DFT results

At the r2SCAN meta-GGA level, Hf2CoSn2 (C2/m) shows a formation energy of -0.30 eV/atom.
According to r2SCAN+U+rVV10, trigonal I6TiV (P-31m) has a formation energy of -0.75 eV/atom.
According to r2SCAN+rVV10, VP2O4Cl7 (P-1) has a formation energy of -1.59 eV/atom.
At the r2SCAN meta-GGA level, CaOsF6 (R-3) shows a formation energy of -2.76 eV/atom.
According to r2SCAN+rVV10, trigonal Br6CaInPu (P-31c) has a formation energy of -1.76 eV/atom.
According to r2SCAN meta-GGA, Zr2CuIn3 (Cm) has a formation energy of -0.29 eV/atom.
According to r2SCAN meta-GGA, V3AsTe3 (P63/m) has a formation energy of -0.56 eV/atom.
At the r2SCAN meta-GGA level, tetragonal GeNb2 (P4/nmm) shows a formation energy of -0.43 eV/atom.